According to r2SCAN, monoclinic N₅Ti₃V₂ [P2/c, No. 13] has a magnetization M of 0.00 μB per atom.
At the r2SCAN+rVV10 level, trigonal CoRhTe₆Zr [P3̄m1, No. 164] shows a magnetization M of 0.00 μB per atom.
At the r2SCAN level, a triclinic Al₃BO₆(110) slab [P1̄, No. 2] shows a VBM depth below vacuum of 6.79 eV.
According to r2SCAN+rVV10, rhombohedral B₁₄Ba₇O₄₂SiTi₆ [R3̄c, No. 167] has a calculated density of 4.25 g/cm^3 and an E_coh of 6.75 eV atom⁻¹.
According to PBEsol, rhombohedral Mg₃N₁₄Na₃NbZr₇ [R3, No. 146] has a bulk modulus K of 176 GPa.
At the r2SCAN+U level, Ni2WO5 [Cc] shows a formation energy with respect to competing phases of 95 meV/atom.
According to r2SCAN+rVV10, a cubic BiSe₂Tl(210) slab [Fd3̄m, No. 227] has a surface energy of 0.42 J m-2.
At the r2SCAN level, a trigonal GeS₄V₂(101̄2) slab [P3̄m1, No. 164] shows a work function of 5.25 eV.
At the r2SCAN level, orthorhombic PmSn₃U [Pmma, No. 51] shows a calculated density of 8.87 g/cm^3, a formation energy with respect to competing phases of -5 meV/atom and a DOS(E_F) of 0.50 per eV per atom.
According to HSE06, tetragonal Ag₆BaF₂₄K₄ [I4, No. 79] has a calculated energy gap including spin-orbit interaction of 1.42 eV.
At the r2SCAN level, monoclinic F₄V [P2₁/c, No. 14] shows a calculated density of 3.30 g/cm^3, a formation energy with respect to competing phases of -30 meV/atom and an E_coh of 4.74 eV atom⁻¹. Experimentally, F4V (P21/c) has a density of 3.15 g/cm³ (293 K, pyknometry) and a cohesive energy of 4.63 eV per atom (heats of formation).
According to r2SCAN, tetragonal ErFe₄Ge₂ [P4₂/mnm, No. 136] has a cell volume per atom of 15.0 Å^3/atom.
According to r2SCAN, orthorhombic Be₂InN₅Si₂ [Pna2₁, No. 33] has a cell volume per atom of 9.6 Å^3/atom.
At the PBEsol level, a tetragonal CuNiPd₂(100) slab [P4/mmm, No. 123] shows a surface energy of 2.01 J m-2.
At the r2SCAN+U level, tetragonal BrF₂V [I4₁/amd, No. 141] shows an altermagnetic (AM) stabilisation energy ΔE = min(E_non-AM) − min(E_AM) of -13.4 meV per magnetic atom.
At the r2SCAN level, monoclinic Al₆Ge₃Mn₄Ni₅O₂₄ [Cm, No. 8] shows a cell volume per atom of 10.0 Å^3/atom.
According to r2SCAN+rVV10, orthorhombic MnTe₂Ti [Pmmn, No. 59] has a magnetization M of 0.00 μB per atom.
According to r2SCAN+rVV10, monoclinic Bi₂Sb₂Se₅Te [P2₁/m, No. 11] has a cell volume per atom of 30.6 Å^3/atom.
According to r2SCAN, monoclinic La₃Si₅Y₂ [C2/m, No. 12] has a cell volume per atom of 24.4 Å^3/atom.
At the r2SCAN+rVV10 level, BiCo2MoO4NF2 [I4mm] shows a calculated density of 6.52 g/cm^3 and an E_coh of 4.74 eV atom⁻¹.
According to r2SCAN, hexagonal InN₂Sc₂ [P6₃/mmc, No. 194] has a magnetization M of 0.00 μB per atom.
According to r2SCAN+U+rVV10, triclinic Fe₃O₁₂Si₄ [P1̄, No. 2] has a bulk modulus K of 75 GPa.
According to HSE06, hexagonal AsF₅ [P6₃/mmc, No. 194] has a calculated minimum direct band gap of 7.65 eV.
At the r2SCAN+rVV10 level, Ru2Pd3Sb5 [P63/mmc] (no spin) shows a calculated density of 9.54 g/cm^3, an E_coh of 4.37 eV atom⁻¹ and a DOS(E_F) of 0.45 per eV per atom.
According to HSE06+D3, orthorhombic Cu₃O₅Sn₂ [Cmc2₁, No. 36] has a cell volume per atom of 11.5 Å^3/atom.
At the r2SCAN level, Li7Ti2S6 [R-3] (remark: the magnetic order is undecided) shows a magnetization M of 0.20 μB per atom.
According to r2SCAN, orthorhombic B₄Ba₂Rh₅ [Fmmm, No. 69] has a calculated E_g of 0.00 eV.
According to r2SCAN+rVV10, monoclinic Cu₂Se₅Ta₂ [P2₁, No. 4] has a calculated density of 7.36 g/cm^3, a formation energy with respect to competing phases of 35 meV/atom, an E_coh of 4.96 eV atom⁻¹ and a DOS(E_F) of 0.22 per eV per atom.
At the HSE06 level, orthorhombic MgNa₂S₂ [Ibam, No. 72] shows a calculated E_g of 3.77 eV.
At the r2SCAN+rVV10 level, Ti2SiS5 [P-1] shows a calculated density of 3.15 g/cm^3, a formation energy with respect to competing phases of 90 meV/atom and an E_coh of 4.99 eV atom⁻¹.
According to r2SCAN, monoclinic Au₂F₃Ta [C2/c, No. 15] has a magnetization M of 0.00 μB per atom.
According to r2SCAN, hexagonal AgPbSc [P6₃/mmc, No. 194] has an enthalpy of formation of -0.27 eV atom⁻¹.